1. Sc9Ga3O2 (P-3m1), Zn substituting for Ga (site 2 of 2), 1 in 6: PBEsol energy of substitution 0.74 eV
2. orthorhombic Sn2Ge5Se5Te2 (No. 44): r2SCAN formation enthalpy -0.16 eV/atom
3. MnCu2Al Heusler alloy (No. 225): r2SCAN formation enthalpy -0.24 eV/atom
4. Sc3Al2N5 (R-3m), O substituting for N (site 3 of 3), 1 in 20: SevenNet-l3i5+D3(BJ) (machine-learned potential) energy of substitution -2.73 eV
5. orthorhombic europium(II) iodide (EuI2) (No. 62), (100) surface, film thickness 12.1 Å: PBEsol E_vac − E_CBM 2.94 eV
6. 2H-TaSe2 (P63/mmc), La substituting for Ta, 1 in 8: r2SCAN+D3(BJ) energy of substitution -0.04 eV
7. hexagonal ZrMo2N3 (No. 193), neutral antisite molybdenum on the zirconium sublattice, pure-element reservoirs, 36-atom supercell: PBEsol formation energy E_f 1.67 eV
8. Sr5Al5Sn (P-6m2): r2SCAN (remark: doubtful) density of electronic states g(E) within roughly 0.4 eV on either side of the Fermi level 0.352 states/eV per atom
9. rhombohedral BaNi2As2O8 (No. 148): HLE16 computed largest Eg near the Fermi energy 1.343 eV, computed HOMO-LUMO gap 1.343 eV
10. monoclinic CsRb3Zn2Sn2 (No. 6), gallium at the zinc position, sublattice concentration 1/8: r2SCAN cell length a 6.777 Å, lattice parameter b 6.723 Å, cell length c 7.526 Å, mean distance between the dopant and its 2 nearest neighbours 2.618 Å, relative change in volume per atom -0.324 %
11. monoclinic Pd3AuSn (No. 15), (001) surface, film thickness 6.9 Å: vdW-DF-cx computed energy gap 0.00 eV
12. MgCd5Te6 (R3): HSE06 computed largest Eg near the Fermi energy 1.813 eV, computed HOMO-LUMO gap 1.813 eV